* Y3Ru2Zn [No. 123], (110) slab, 7.2 Å thick film: r2SCAN meta-GGA calculated electronic band gap 0.00 eV
* La4ZnAl2 [R-3m], (10-11) surface, 8.9 Å film: rev-vdW-DF2 (remark: doubtful: it includes the strain energy of another functional's geometry) surface energy per unit area 1.05 J/m2
* MgHg2ZnSe4 [I-42m]: r2SCAN meta-GGA bulk modulus B 53 GPa
* Mn6FeCo5 [Immm]: GGA-PBEsol D(E) averaged from about 0.4 eV below to about 0.4 eV above E_F 0.955 states/eV per atom, spin polarization around the Fermi energy 71.98 %, G_H 110.8 GPa, Young's modulus (Voigt–Reuss–Hill average) 286.1 GPa, maximum local spin moment 2.596 Bohr magnetons, VRH Poisson's ratio 0.291
* Cs2Al2P2O9 [No. 2], Al-site Zn, sublattice concentration 1/4: GGA-PBEsol net spin magnetic moment per cell 1 Bohr magnetons, maximum local spin moment 0.205 Bohr magnetons
* rhombohedral BiAlO3 [R3c], Na substituting for Bi, 1 in 8: r2SCAN meta-GGA a-axis length 5.343 angstrom, cell parameter along the c axis 13.17 angstrom, ⟨d⟩ from the doped site to its 6 NNs 2.504 angstrom, relative change in volume per atom -2.145 %
* Sc3Zr [No. 123], (110) slab, 11.3 Å thick film: HSE06 hybrid DFT electron work function 2.86 eV
* Sr3Bi2S4Te2 [No. 166], Sr-site Cs (site 2 of 2), sublattice concentration 1/9: rVV10 (remark: doubtful: it relaxed to a cell whose proportions differ from the given one's by over 8%) calculated largest energy gap near the Fermi level 0.865 eV, calculated HOMO-LUMO energy gap ΔE_HL 0.000 eV